Calculated properties

formula; space group; system; theory; remark; ledge energy per edge period with μ at the mean of its pure-element bounds [meV]; ledge energy per unit length at the centre of the chemical potential window set by the pure elements [meV/Å]; step formation energy per period in the Ni-rich limit (μ_Ni of pure Ni) [meV]; step formation energy per period in the Al-rich limit (μ_Al of pure Al) [meV]
AlNi; Pm-3m, No. 221; [010]-oriented step edge on the aluminum-terminated (100) face, unreconstructed, one layer high, from the vicinal (501) surface with terraces 14.3 Å wide, lowest-energy edge termination in PBEsol at midway chemical potentials, whose least coordinated atom is Al with 8 neighbours, with 0.5 fewer Al atoms per period than the crystal and its terraces would have; RPBE on rescaled PBEsol geometries; "the same calculation in r2SCAN+rVV10 missed its lab check; not converged with the slab's thickness or the k-mesh; the unreconstructed terrace may be unstable against steps"; -84; -28.7; -406; 238